DFT results

crystal	symmetry	case	theory	ionization energy [eV]
In2F3	C2/m	(110) surface, 8.2 Å film	MGGAC	5.48
MgHg₂S₃	No. 44	(010) face, 6.1 Å thick film	revTPSS	5.97